- Mo$_{3}$C (Pnma): GGA-PBEsol average DOS within approximately ±0.4 eV of the Fermi level 0.580 states/eV per atom
- Si$_{2}$CGe (P3m1), ε = -2.25% along [0001], all other strain components zero: r²SCAN average DOS within approximately ±0.4 eV of the Fermi level 0.121 states/eV per atom, total energy per atom referenced to zero strain 7.890 meV/atom, longitudinal stress in uniaxial tension (+) or compression (−) -7.614 GPa
- HfZrTi2Si8 (Amm2), -1% biaxial strain in the (001) plane: SCAN average DOS within approximately ±0.4 eV of the Fermi level 0.239 states/eV per atom
- Ti$_{6}$HfN$_{7}$ (C2/m): GGA-PBE average DOS within approximately ±0.4 eV of the Fermi level 0.412 states/eV per atom